ωB97M-V/SMD//B3LYP-D4 predicts that the reaction intermediate for Ge–Si bond cleavage by F⁻ in Ge(GeH3)(SiH3)(OH)-SiH3 (SiGe cluster model) in aqueous solution (3 further explicit waters, etchant at 1 mol/L, direct path with no adduct; at this point: with the bond broken and a new group on the center) has a WBI of the Ge–Si bond to the leaving group of 0.08, a partial charge on the central Ge from IAO population analysis of 0.90 e, a q_IAO(leaving Si) of -0.29 e and a WBI of the newly formed Ge–F bond of 0.54.